We ran MACE-MPA-0 (machine-learned potential) on a (010) slab of copper germanium telluride (Cu2GeTe3) (Imm2, #44) (12.6 Å thin film) and found that its surface formation energy is 0.2 J/m^2.